adsorbate-free Ag(111), band of the symmetric C-H stretch of CH3 bonded to N (2 modes per cell) at the reacting site after the step SiMe3(NMe2) → SiMe3* + NMe2*, supercell cross-section 1.2 nm² by r2SCAN+rVV10 (remark: the product may have lower forms) -> mean internuclear distance r of the bonds taking part in the stretch 1.102 Å, longitudinal Cartesian force constant between the bonded atoms 26.8 eV/Å²
amorphous Ga-Zn oxide (Ga:Zn = 1:5), Zn atom (bonded to 4 O at 1.93 to 1.99 Å), defect-free, quenched sample 3 by HSE06 on r2SCAN geometries (remark: such values missed their lab check; a learned potential made the glass; the sign means little, as η is near 1) -> QCC C_Q for Zn-67 14.3 MHz
aqueous cleavage of the Si-Ge bond of SiH2-Ge on an edge of a ten-atom cage cut from silicon and capped with H, as on a (100) face, with Si elsewhere (a cluster model of SiGe) by F⁻, 3 extra explicit H2O, [etchant] = 1 M, associative pathway by ωB97M-V/SMD//B3LYP-D4 (remark: this method missed its lab check; ωB97M-V's barriers for Ge and SiGe are far above those from measured etch rates) -> gas-phase electronic component of the free-energy barrier at 25 °C -71.3 kJ/mol, continuum solvation contribution to the Gibbs energy of activation at 25 °C 100.1 kJ/mol, zero-point energy contribution to the Gibbs free energy of activation at 25 °C -3.0 kJ/mol, thermal enthalpy contribution to the Gibbs free energy of activation at 25 °C -2.1 kJ/mol, −TΔS‡ at 25 °C 61.6 kJ/mol
Mn on an interfacial Si site (coherent interface, C54 TiSi2(001) / O-terminated α-quartz SiO2(0001)), substitution for Si, distance to interface plane 1.6 Å, 1 solute/0.59 nm², 1:1 surface cells, twisted by 0.1°, SiO2 strained by -2.9% and -3.4% in plane, shortest axis a and longest c by r²SCAN (remark: not checked against measurements; an idealized interface, with no sites tried inside the SiO2) -> E_seg vs. substitutional solute in bulk TiSi2 (E_seg < 0: segregation favored) -0.91 eV
Si(110), with one H on each top Si atom, then modified (H replaced by F: 4.8 per nm²), recoil ejection of SiF from the surface, kick along the outward normal to the group SiF as a whole, which has 3 Si-Si bonds to the surface and whose Si lies 1.29 Å below the highest atom, 1.25 nm² cell at 0 K, one trajectory after a recoil of 9.502 eV by r2SCAN molecular dynamics -> instantaneous restoring force experienced by the SiF moiety at time 8.55 fs 3.12 eV/Å, instantaneous restoring force experienced by the SiF moiety at time 17.49 fs 4.02 eV/Å, instantaneous restoring force experienced by the SiF moiety at time 27.99 fs 4.04 eV/Å, instantaneous restoring force experienced by the SiF moiety at time 41.49 fs 2.67 eV/Å, instantaneous restoring force experienced by the SiF moiety at time 56.49 fs 1.81 eV/Å, instantaneous restoring force experienced by the SiF moiety at time 75.99 fs 1.14 eV/Å
amorphous In-Ga-Zn oxide (In:Ga:Zn = 3:1:1), O atom (bonded to 1 In, 1 Ga and 2 Zn; to 1 In, 1 Ga and 1 Zn without the defect; 2.25 Å from the defect) at an O vacancy holding one H (charge -1; as H on metal; the missing O was bonded to 2 In, 1 Ga and 1 Zn; nearest metals Zn at 2.0 Å, Ga at 2.1 Å, In at 2.3 Å, In at 2.5 Å and In at 3.2 Å) by r²SCAN (remark: not checked against measurements; a learned potential made the glass; it may ionize in a larger cell; metals trap two of the electrons, and in HSE06 such forms are almost never as stable as charge +1; without the cell's charged background, about 0.2 eV higher per unit of positive charge; with the core hole its sign may differ) -> initial-state O 1s core-level binding energy shift relative to the O average in the defect-free film -0.14 eV, initial-state ΔBE(O 1s) vs. the same atom without the defect 0.03 eV
clean MgO(100) surface, one impact of a neutral 15 eV Ar atom, incident along the normal, aimed at a point 0.1 Å from the highest Mg atom, on a line that passes 0.10 Å from Mg at the top and 0.09 Å from O 2.1 Å below the top, slab at 0 K, at the moment of the greatest force on the projectile by r2SCAN molecular dynamics (remark: the total energy wasn't well conserved; one trajectory, not a mean) -> projectile KE 3.72 eV
GaF3(01-12) with one added GaF3 unit, ligand transfer F* + AlCl(CH3)2 → CH3* + AlFCl(CH3), which hands CH3 to the added Ga atom (originally bonded to 6 F), 2.01 nm² cell by transition-state theory on HSE06-D3(BJ)//r2SCAN+rVV10 (remark: r2SCAN+rVV10 missed its lab check on barriers; a higher saddle may lie on the way; a lower path may exist; the barrier may be largely the molecule's release from another site) -> log10(k/s⁻¹) from the adsorbed state at 150 °C -7.7, log10(k/s⁻¹) from the adsorbed state at 250 °C -3.9, log10(k/s⁻¹) from the adsorbed state at 350 °C -1.2